DFT results

HSEsol run on Pb3Li2Cl8 [C2/m], no spin finished: calculated minimum direct band gap = 4.22 eV, density = 4.19 g/cm³